First-principles data

r2SCAN meta-GGA run on Fr2KBiH2F4 (space group I4/mmm) finished: computed smallest direct gap = 2.891 eV
vdW-DF-C09 run on cubic Mo6IrPt (space group Pm-3) (remark: doubtful: it includes the strain energy of another functional's geometry) finished: formation energy = -0.09 eV/atom
DFT-LDA run on trigonal Ga3Al3P2Sb4 (space group P3m1), under uniaxial strain of +1.5% in the [11-20] direction, other dimensions fixed finished: energy relative to the unstrained cell = 1.730 meV/atom, uniaxial stress, positive in tension = 1.553 GPa
DFT-LDA run on rhombohedral titanium nitride bromide (space group R-3m) (remark: without LO-TO splitting) finished: highest zone-center phonon = 636 cm-1
GGA-PBEsol run on Pd2AgSn (space group P4/mmm), on the lattice of Au2AgSn finished: resistivity times mean free path, ρλ (along c) = 20.24 10⁻¹⁶ Ω m²
PET-OMat-S (machine-learned potential) run on monoclinic BaAu2P2 (space group P21/m) finished: lowest optical phonon at the zone centre (negative if imaginary) = 10.98 cm⁻¹
r2SCAN meta-GGA run on tetragonal lithium orthoniobate (space group I4/mmm), at a pressure of 3 GPa finished: change in volume = -2.647 %
GGA-PBEsol run on rhombohedral CdZn6Te7 (space group R3m) finished: computed band gap = 0.93 eV
DFT-LDA run on MoW3Ir2Ni2 (space group Fmm2) finished: density of states within about 0.4 eV of the Fermi level = 0.713 states/eV per atom
GGA-PBEsol run on AgCuSn (space group I4/mmm) finished: formation energy = 0.01 eV/atom
SevenNet-l3i5 (machine-learned potential) run on monoclinic In4Al2AsPSb4 (space group C2), at a pressure of 1 GPa finished: lowest optical phonon at the zone centre (negative if imaginary) = 34.63 cm⁻¹
PBEsol0 run on trigonal MgZn3Se2Te2 (space group P3m1) finished: computed band gap = 2.23 eV
HSEsol run on orthorhombic Nb3V2Cr (space group Cmmm) (remark: without LO-TO splitting) finished: highest zone-center phonon = 288 cm-1
PET-OMat-S (machine-learned potential) run on rhombohedral InGaAsP (space group R3m) finished: volume = 25.6 Å³/atom
HSE06 hybrid DFT run on trigonal Ta2TiCo9 (space group P-3m1) finished: density of states within about 0.4 eV of the Fermi level = 0.262 states/eV per atom
HSE06 hybrid DFT run on CrMo2Ru6Si3 (space group Immm) (remark: doubtful: the cell isn't fully relaxed) finished: computed band gap = 0.00 eV